crystal; symmetry; method; width of hyperbolic range [eV]; mean interband ε2 from 800 to 2500 nm
Sc4Rh2Zn; R-3m, #166; r²SCAN; 0.00; 29
Ca2MgZn; P4/mmm; r²SCAN; 0.00; 17
TaW4Mo5; P4/mmm, #123; r²SCAN; 0.00; 33
La5Cu2Ga5; C2/m; r²SCAN; 0.00; 42
BaAgTe2S4; I-42m, #121; r²SCAN+rVV10; 0.00; 35
SrY2AgAu2In3; Amm2, #38; r²SCAN; 0.00; 35
Sc4Pt2In5; P2/m, #10; r²SCAN; 0.00; 40
La4Zn2Ga; R-3m, #166; r²SCAN; 0.00; 39
Ni8ZnP2; P-1, #2; r²SCAN; 0.00; 46
Ir2Zn3Ga; C2/c, #15; r²SCAN; 0.00; 32
SrAg7Al5; Imm2, #44; r²SCAN; 0.00; 56
Y4ZnIn3; P4/mmm, #123; r²SCAN; 0.00; 29